Calculated properties

Calculations on Co2Zr3 (Immm) with r²SCAN yield a 4d-projected local density of states at the Fermi level per eV per zirconium atom of 0.85 and a 3d-projected local density of states at the Fermi level per eV per cobalt atom of 0.78.